Calculated properties

Task: estimate the r²SCAN+rVV10 result for silicon-carbon-nitrogen glass (10 at.% Si, 83 at.% C and 7 at.% N, density 3.096 g/cm³) (remark: a learned potential made the glass; the glass is under strong stress).
Answer: harmonic vibrational heat capacity per unit mass at 100 K 0.0935 J g⁻¹ K⁻¹, harmonic vibrational heat capacity per unit mass at 150 K 0.224 J g⁻¹ K⁻¹, harmonic vibrational heat capacity per unit mass at 200 K 0.377 J g⁻¹ K⁻¹, harmonic vibrational heat capacity per unit mass at 250 K 0.534 J g⁻¹ K⁻¹, harmonic vibrational heat capacity per unit mass at 300 K 0.684 J g⁻¹ K⁻¹ and harmonic vibrational heat capacity per unit mass at 400 K 0.944 J g⁻¹ K⁻¹